First-principles data

restructured hexagonal La2O3(0001) surface, hydroxylated with OH groups, onto which 5.0 HCl per nm² have been adsorbed, removal of one surface atom as LaCl3(g), A = 1.20 nm² per surface cell | rev-vdW-DF2//r2SCAN+rVV10 (remark: not checked against measurements; a rebuilt layer, which a real surface needn't reach; an upper bound) | ΔE_removal at the most favorable site found, with any ligands drawn from the surface: 6.00 eV
hydroxylated α-Al2O3(1-102), with 4.1 terminal OH and 4.1 bridging OH per nm², after adsorbing 1.6 HF per nm², removal of one surface atom as H2O(g), 1.22 nm² cell | rev-vdW-DF2//r2SCAN+rVV10 (remark: not checked against measurements; an upper bound; the starting surface has a lower form) | ΔE_removal at the most favorable site found, with any ligands drawn from the surface: 1.71 eV
GaAs(110) slab, initially bare, with Br surface coverage of 3.0 atoms per square nanometre, removal of one surface atom as GaBr(g), A = 1.35 nm² per surface cell | rev-vdW-DF2//r2SCAN+rVV10 (remark: not checked against measurements; a rebuilt layer, which a real surface needn't reach; an upper bound) | ΔE_removal at the most favorable site found, with any ligands drawn from the surface: 2.25 eV
GaN(0001), with three F for every four top Ga atoms, after replacing 3.8 N per nm² by 3 F each, removal of one surface atom as GaF3(g), 1.05 nm² cell | rev-vdW-DF2//r2SCAN+rVV10 (remark: not checked against measurements; a rebuilt layer, which a real surface needn't reach; an upper bound; the polar slab has an unscreened field) | ΔE_removal at the most favorable site found, with any ligands drawn from the surface: 2.12 eV
Ge(100)-(2×1):H (one H per dimer atom) with 3.1 O per nm² adsorbed, removal of one surface atom as Ge(g), A = 1.28 nm² per surface cell | rev-vdW-DF2//r2SCAN+rVV10 (remark: not checked against measurements; a rebuilt layer, which a real surface needn't reach; an upper bound) | ΔE_removal at the most favorable site found, with any ligands drawn from the surface: 4.25 eV
Ta(110) surface carrying 9.8 adsorbed chlorine atoms per nm², with no termination before adsorption, removal of one surface atom as TaCl3(g), A = 0.92 nm² per surface cell | RPBE//r2SCAN+rVV10 (remark: not checked against measurements; an upper bound) | ΔE_removal at the most favorable site found, with any ligands drawn from the surface: 4.32 eV
hydroxylated anatase TiO2(001), with 4.7 terminal OH per nm², after adsorbing 4.7 HF per nm², removal of one surface atom as H2O(g), 1.28 nm² cell | r2SCAN+rVV10 (remark: not checked against measurements; a rebuilt layer, which a real surface needn't reach; an upper bound) | ΔE_removal at the most favorable site found, with any ligands drawn from the surface: 0.89 eV
Nb(110) surface carrying 4.3 adsorbed hydrogen atoms per nm², with no termination before adsorption, removal of one surface atom as Nb(g), A = 0.92 nm² per surface cell | rev-vdW-DF2//r2SCAN+rVV10 (remark: not checked against measurements; an upper bound) | ΔE_removal at the most favorable site found, with any ligands drawn from the surface: 8.65 eV